First-principles data

With transition-state theory on optB88-vdW//r2SCAN+rVV10 (no better than guessing on published processes), we obtain for the initial uptake of tricarbonyl(trimethylenemethane)ruthenium with no inhibitor on clean Ru(0001) compared with amorphous Ta2O5 with an OH density of 4.7 nm⁻² (precursor at 10 Pa) (remark: r2SCAN+rVV10 missed its lab check on sticking probabilities; first steps on ideal surfaces, not a film's selectivity; one patch of a glass that a learned potential made; the limits are for a further step that takes 1 s or no time; the slab has a lower form; this approach missed its lab check on selectivity; uptake on Ru(0001) may be too high; uptake on Ta2O5 may be too low) a lower limit of log_10[R_uptake(Ru(0001))/R_uptake(Ta2O5)] at 150 °C of 5.2, a lower limit of log_10[R_uptake(Ru(0001))/R_uptake(Ta2O5)] at 250 °C of 5.1, a lower limit of log_10[R_uptake(Ru(0001))/R_uptake(Ta2O5)] at 350 °C of 5.0, an upper bound for the uptake rate on Ru(0001) relative to that on Ta2O5, as log10, at 150 °C of 7.1, an upper bound for the uptake rate on Ru(0001) relative to that on Ta2O5, as log10, at 250 °C of 9.2 and an upper bound for the uptake rate on Ru(0001) relative to that on Ta2O5, as log10, at 350 °C of 9.8.